DFT results

ferroelectric Pca2_1 Hf₀.₅Zr₀.₅O₂(001) film sandwiched between O-terminated RuO₂(100) electrodes under short-circuit conditions, 8 cation planes thick, ordered alloy, rutile RuO2 strained to fit the film, abrupt single-domain model, polarization counted from cubic fluorite, with 1/2 O added for each outermost cation at its top interface, polarized toward the top interface, at the interface that the polarization points away from by r²SCAN+rVV10 (remark: not checked against measurements) → areal density of contacts from the film's Hf to the electrode's Ru 6.3 per nm², shortest length of contacts from the film's Hf to the electrode's Ru 3.09 Å, mean length of contacts from the film's Hf to the electrode's Ru 3.25 Å